DFT results

## GdAg2Si2 (I4/mmm)
DFT-r2SCAN results
bulk modulus K: 104 GPa

## NbVW2 (Fm-3m)
DFT-r2SCAN results
bulk modulus K: 248 GPa

## thorium platinum boride (ThPt$_3$B) (P4mm)
DFT-r2SCAN results
bulk modulus K: 201 GPa

## CsAg5TeS2 (P4/mmm)
r2SCAN+rVV10 results
bulk modulus K: 46 GPa

## NaIO$_4$ (P3$_1$21)
DFT-PBE results
bulk modulus K: 3 GPa

## Na$_2$Zn(CO$_3$)$_2$ (R-3)
DFT-r2SCAN results
bulk modulus K: 81 GPa

## CaGaN (P4/nmm)
DFT-r2SCAN results
bulk modulus K: 84 GPa

## hafnium cobalt boride (HfCo$_3$B$_2$) (P6/mmm)
DFT-r2SCAN results
bulk modulus K: 273 GPa

## CoMn$_2$FeO$_6$(OH)$_2$ (Pm)
DFT-r2SCAN results
bulk modulus K: 190 GPa

## Be$_2$As$_2$O$_7$ (Cm)
r2SCAN+rVV10 results
bulk modulus K: 107 GPa

## Pd2In (Pnma)
DFT-r2SCAN results
bulk modulus K: 146 GPa

## potassium aluminum silicide (KAlSi) (P-3m1)
DFT-r2SCAN results
bulk modulus K: 15 GPa

## TbMgIn (P-62m)
DFT-PBE results
bulk modulus K: 54 GPa

## BaBiO$_2$I (Cmcm)
r2SCAN+rVV10 results
bulk modulus K: 40 GPa

## lanthanum iridium boride (LaIr$_2$B$_2$) (Fddd)
DFT-PBE results
bulk modulus K: 186 GPa

## tantalum chromium silicide (TaCrSi) (Pnma), non-spin-polarized
DFT-r2SCAN results
bulk modulus K: 237 GPa